A freestanding sheet of Zn2NBr (using the Zn2NCl cell parameters) was studied in PW91 (remark: doubtful), where its electron affinity (EA) equals 3.47 eV.
Within PBE, the Co-Ni-Cu compound Co3NiCu (No. 160) (-1.6% [0001] uniaxial strain) is found to have a total magnetic moment per atom of 1.09 μB/atom.
Within PBE, Ga2AlBN4 (No. 6) ((001) biaxial strain, ε_∥ = -3%, ε_⊥ = 0) (remark: doubtful) is found to have a hole conductivity effective mass (directional harmonic mean) of 0.610 m_0.
ordered In0.2Ga0.6Al0.2P (No. 160) (+1.5% equibiaxial strain in (0001)) was studied in PBEsol (remark: doubtful), where its mean electronic dielectric constant ε_∞ equals 10.43 and its static refractive index n(0) averaged over directions equals 3.230.
Within PET-OMat-S (machine-learned potential), the Cu-Co-Pt-Ni compound CuCoPtNi (No. 47) (-0.75% equibiaxial strain in (100)) is found to have a strain energy of 0.924 meV per atom and a ⟨σ_∥⟩ (tension positive) of -1.606 GPa.
Within CHGNet 0.3.0 (machine-learned potential), InPNi2O6 (No. 146) is found to have an atomic volume of 10.0 Å³ per atom.
Y (No. 194) (at p = 6 GPa) was studied in PBEsol, where its atomic volume equals 27.6 Å³ per atom.
ordered Ti0.5Hf0.5Si2 (No. 22) (using the TiNbSi4 cell parameters) was studied in PBEsol, where its DOS near E_F (about ±0.2 eV) equals 0.325 states/eV per atom.
alpha-GeSe (No. 62) was studied in PBE+D2 (remark: doubtful: it includes the strain energy of another functional's geometry), where its ΔE relative to the B1 phase equals -11.29 meV per atom.
SnSi2O6 (No. 5) was studied in r²SCAN, where its formation energy per atom equals -2.52 eV/atom.
Within PBE+D3, a freestanding sheet of cadmium fluoride (CdF2) (uniaxial strain of +3.2% parallel to the shortest primitive vector) (remark: doubtful) is found to have a hole conductivity effective mass (directional harmonic mean) of 2.883 m_0.
Within PBE, strontium lead titanium oxide (SrPbTi2O6) (No. 121) (+3% strain along the [001] axis, no transverse cell relaxation) is found to have a calculated band gap E_g of 1.82 eV. Measurements on Pb0.5Sr0.5TiO3 (alloy) find an optical gap of 3.55 eV (film).
Within PBEsol, antifluorite Mg2Sn (Fm-3m) is found to have a density of 3.639 g/cm^3, a mean nearest-neighbour (NN) spacing of 2.916 Å, a lattice parameter along the a axis of 6.735 Å and a ⟨d_NN⟩ (Sn site, 8-fold coordination) of 2.916 Å. Measurements on it find a density of 3.59 g/cm³ (antifluorite) and a = 6.77 Å (fluorite type).
titanium platinum sulfide (TiPtS4) (No. 10) was studied in rev-vdW-DF2, where its lattice parameter along the a axis equals 5.598 Å, its unit-cell edge length b equals 3.493 Å, its cell parameter along the c axis equals 5.807 Å, its density equals 5.431 g/cm^3, its mean nearest-neighbour (NN) spacing equals 2.417 Å and its lattice parameter β (conventional cell) equals 91.64 degrees.
Within PET-OMat-S (machine-learned potential), CoNi3Ge2Si2 (No. 6) ((001) biaxial strain, ε_∥ = +2.25%, ε_⊥ = 0) is found to have a strain energy of 13.72 meV per atom and a ⟨σ_∥⟩ (tension positive) of 7.195 GPa.
Within PBEsol, LaBiTi2O6 (P4/mmm) (at 12 GPa) is found to have an atomic volume of 11.4 Å³ per atom.